Simulation summary

crystal, system, theory, shortest Mn-Mo distance from the solute [Å], net Bader charge of the Mn solute [e], Hirshfeld magnetic moment on the Mn solute atom [μB], V_Vor(Mn solute) [Å3]
Mn at the (530)[001] Σ17 symmetric tilt GB in bcc Mo, "most stable solute configuration, Γ = 1/0.87 atoms/nm²", r2SCAN, 2.44, 0.03, 2.95, 15.6